Simulation summary

The (110) facet of MgSe2Sr [P4/mmm] (14.8-Å-thick slab) was studied in PBEsol, where its surface energy per unit area equals 0.23 J/m^2. The (010) facet of AlInN2 [Cm] (6.6-Å-thick slab) was studied in PBEsol, where its surface energy per unit area equals 1.71 J/m^2. The (001) facet of Pb2S3Sn [Immm] (12.4-Å-thick slab) was studied in PBEsol, where its surface energy per unit area equals 0.35 J/m^2. The (101) facet of Hf2N2O [I4/mmm] (11.2-Å-thick slab) was studied in PBEsol, where its surface energy per unit area equals 1.15 J/m^2.